Computed values

formula, symmetry, case, functional, result
BeHf5N3, P3m1, -, r²SCAN, bulk modulus K 193 GPa
MoN, P63/mmc, (20-21) surface, r²SCAN, γ_surf 2.20 J m⁻²
Hf8Ti16O47Te, Cm, -, "a learned potential, on a structure that the potential relaxed and DFT didn't", "V_MLIP (MLIP-relaxed geometry, not DFT-relaxed) 11.50 Å3/atom; energy of formation ΔEf from a machine-learned interatomic potential at the geometry optimized with that potential rather than DFT -3.355 eV atom⁻¹; MLIP energy above competing phases (MLIP-relaxed structure, no DFT relaxation) 72 meV/atom"
LiCu3SiTe4, P-43m, -, GGA-PBEsol, density 5.81 g cm⁻³; ΔE vs. competing phases 116 meV/atom; density of states at the Fermi energy 0.11 per eV per atom
Cu2HgSiTe3Se, Cm, -, r2SCAN+rVV10, ΔEf -0.17 eV atom⁻¹
Co2TaTe2, Pnma, -, r2SCAN+rVV10, ΔE vs. competing phases 58 meV/atom; density of states at the Fermi energy 0.42 per eV per atom
LuTi5Pt5AuGe6, R3m, He_i center, r²SCAN, binding energy for single-He insertion -1.18 eV; V(host + one He atom) − V(host) 2.8 Å^3; difference in total cell magnetic moment (with minus without one interstitial He atom) 0.00 Bohr magnetons
MgCdSn2As4, I-4, -, G₀W₀@r2SCAN (with r2SCAN's spin-orbit coupling added), smallest direct bandgap in single-shot GW (G₀W₀) with spin–orbit effects 0.82 eV; calculated difference between the direct and fundamental band gaps (G0W0+SOC) 0.00 eV
RbSiTe2, I-42m, -, r²SCAN, net magnetic moment μ 0.00 Bohr magnetons per atom
Mn2IrAu, P4/nmm, -, r²SCAN, shear modulus G 70 GPa; Young's modulus 182 GPa
PbS, C2/c, -, DD-r2SCANH with spin-orbit coupling, difference between the lowest direct and fundamental band gaps (E_dir − Eg) in DD-r2SCANH 0.10 eV
NaHf3N4, P63/mmc, -, r²SCAN, ΔEf -1.68 eV atom⁻¹